First-principles data

La2SiO5 (100) (P21/c)/YNbO4 (010) (C2/c) interface; r2SCAN+rVV10; W_sep 1.08 J/m²; closest atomic contact across the interface 2.27 Å; interface dipole potential step ΔV -1.70 eV
Pnma Nb2C(100) on Cmc21 WP2(010); r2SCAN+rVV10; W_sep 4.55 J/m²; closest atomic contact across the interface 2.44 Å; ΔΦ (Nb2C relative to WP2) -1.68 eV
F-43m ZnTe(110) on F-43m BAs(110); r2SCAN+rVV10; W_sep 0.80 J/m²; closest atomic contact across the interface 2.09 Å; interface dipole potential step ΔV -0.88 eV
RbGeI3 (110) (Pm-3m)/SrCl2 (110) (Fm-3m) interface; r2SCAN+rVV10; W_sep 0.24 J/m²; closest atomic contact across the interface 3.21 Å; interface dipole potential step ΔV 0.60 eV